DFT results

- CdPbS2 (P-4m2), on the lattice of CdHgS2: MACE-MPA-0 (machine-learned potential) frequency of the lowest Γ-point optical mode (negative values denote imaginary frequencies) -37.61 1/cm
- tetragonal CaAg₂GeO₄ (I4̄2m): MACE-MPA-0 (machine-learned potential) frequency of the lowest Γ-point optical mode (negative values denote imaginary frequencies) 30.94 1/cm
- trigonal SnSi₅ (P3m1), -1% (0001) biaxial strain: GFN1-xTB (tight binding) frequency of the lowest Γ-point optical mode (negative values denote imaginary frequencies) 50.33 1/cm
- NiSi (Pmmn), +1.2% uniaxial strain along [010]: DFT-PBEsol frequency of the lowest Γ-point optical mode (negative values denote imaginary frequencies) 175.4 1/cm
- CuPt-ordered Ga2PAs (R3m), on the lattice of Al2PAs: DFT-PBEsol frequency of the lowest Γ-point optical mode (negative values denote imaginary frequencies) 69.53 1/cm
- CaVS3 (P4mm): SevenNet-0 (machine-learned potential) (remark: doubtful: it relaxed to a cell whose proportions differ from the given one's by over 8%) frequency of the lowest Γ-point optical mode (negative values denote imaginary frequencies) 69.15 1/cm
- trigonal AuIn₂ (P3̄m1): DFT (LDA) frequency of the lowest Γ-point optical mode (negative values denote imaginary frequencies) 69.84 1/cm
- α-anhydrous magnesium chloride, +2.4% (0001) biaxial strain: PBE+D2 frequency of the lowest Γ-point optical mode (negative values denote imaginary frequencies) 146.9 1/cm
- monoclinic MnTa₂W₂Cr (C2/m): DFT-PBEsol frequency of the lowest Γ-point optical mode (negative values denote imaginary frequencies) 102.7 1/cm
- tetragonal SnSi₃ (P4̄m2), +3% (001) biaxial strain, out-of-plane dimension fixed: GFN1-xTB (tight binding) frequency of the lowest Γ-point optical mode (negative values denote imaginary frequencies) 88.93 1/cm
- tetragonal CoCuAg₂ (P4/mmm): EAM (force field) frequency of the lowest Γ-point optical mode (negative values denote imaginary frequencies) 92.30 1/cm
- 2H-tungsten(IV) selenide: DFT (LDA) frequency of the lowest Γ-point optical mode (negative values denote imaginary frequencies) 25.20 1/cm
- tetragonal Co₃Pt₂Ni₃ (P4mm): EAM (force field) frequency of the lowest Γ-point optical mode (negative values denote imaginary frequencies) 91.64 1/cm
- Cu3CTe (Amm2): PET-OMat-S (machine-learned potential) (remark: doubtful) frequency of the lowest Γ-point optical mode (negative values denote imaginary frequencies) -65.58 1/cm
- tetragonal BaPbSn₂O₆ (P4/mmm): SevenNet-0 (machine-learned potential) frequency of the lowest Γ-point optical mode (negative values denote imaginary frequencies) -87.38 1/cm
- rock-salt lead monoselenide, -0.8% (001) biaxial strain: PET-OMat-S (machine-learned potential) frequency of the lowest Γ-point optical mode (negative values denote imaginary frequencies) 25.41 1/cm
- tetragonal GeSi₃ (P4̄m2), +1% (100) biaxial strain: DFT-PBEsol frequency of the lowest Γ-point optical mode (negative values denote imaginary frequencies) 118.5 1/cm
- beta-tin elemental silicon (I4₁/amd), under uniaxial strain of +1.5% in the [110] direction: MACE-MPA-0 (machine-learned potential) frequency of the lowest Γ-point optical mode (negative values denote imaginary frequencies) 137.8 1/cm
- hexagonal-diamond germanium: MACE-MPA-0+D3(BJ) (machine-learned potential) frequency of the lowest Γ-point optical mode (negative values denote imaginary frequencies) 73.49 1/cm
- germanium(II) selenide, atomically thin sheet: DFT (LDA) frequency of the lowest Γ-point optical mode (negative values denote imaginary frequencies) 70.51 1/cm
- tetragonal perovskite lead(II) titanate, -1.6% (001) biaxial strain: DFT-PBEsol frequency of the lowest Γ-point optical mode (negative values denote imaginary frequencies) 99.50 1/cm, one-third of the trace of the high-frequency dielectric tensor 6.791, orientationally averaged refractive index in the long-wavelength limit 2.606, birefringence n∥ − n⊥ relative to the optic axis -0.099 [experiment: unstrained PbTiO3 (P4mm): electronic permittivity = 6.25; unstrained PbTiO3 (tetragonal, P4mm): refractive index = 2.75 (at 589 nm)]
- tetragonal MnFe₃Pd₂Co₂ (P4mm): PET-OMat-S (machine-learned potential) frequency of the lowest Γ-point optical mode (negative values denote imaginary frequencies) 77.40 1/cm
- rhombohedral Sn₂Si₃Ge₅ (R3m): PET-OMat-S (machine-learned potential) frequency of the lowest Γ-point optical mode (negative values denote imaginary frequencies) 35.15 1/cm
- orthorhombic ZrAlB₄ (Pmmm): DFT (LDA) frequency of the lowest Γ-point optical mode (negative values denote imaginary frequencies) 157.3 1/cm
- HfSn3O8 (Cmmm), -0.5% biaxial strain in the (001) plane: DFT-PBE frequency of the lowest Γ-point optical mode (negative values denote imaginary frequencies) 97.15 1/cm, one-third of the trace of the high-frequency dielectric tensor 4.583, orientationally averaged refractive index in the long-wavelength limit 2.141
- trigonal CdSn₂SSe₂ (P3m1): DFT-PBEsol frequency of the lowest Γ-point optical mode (negative values denote imaginary frequencies) 56.43 1/cm
- trigonal Ga₂PSb (P3m1), keeping the In₂PSb lattice: DFT (LDA) frequency of the lowest Γ-point optical mode (negative values denote imaginary frequencies) 62.04 1/cm
- TiPtSi (Pnma), -1.5% biaxial strain in the (001) plane: DFT-PBEsol frequency of the lowest Γ-point optical mode (negative values denote imaginary frequencies) 83.53 1/cm
- rhombohedral NaLuSe₂ (R3̄m): DFT-PBE frequency of the lowest Γ-point optical mode (negative values denote imaginary frequencies) 101.9 1/cm
- tetragonal InAu₂N (P4/mmm): DFT-PBEsol frequency of the lowest Γ-point optical mode (negative values denote imaginary frequencies) -236.0 1/cm
- orthorhombic hafnium germanate (Cmmm), -3% (001) biaxial strain: DFT (LDA) (remark: doubtful) frequency of the lowest Γ-point optical mode (negative values denote imaginary frequencies) 58.27 1/cm
- trigonal carborundum (P3m1): DFT-PBEsol frequency of the lowest Γ-point optical mode (negative values denote imaginary frequencies) 163.1 1/cm, one-third of the trace of the high-frequency dielectric tensor 7.131, orientationally averaged refractive index in the long-wavelength limit 2.670, birefringence n∥ − n⊥ relative to the optic axis 0.042 [experiment: SiC (phase not stated): refractive index = 2.65 (powder), size of the birefringence = 0.043 (visible); SiC (α): electronic permittivity = 6.7 (from n squared)]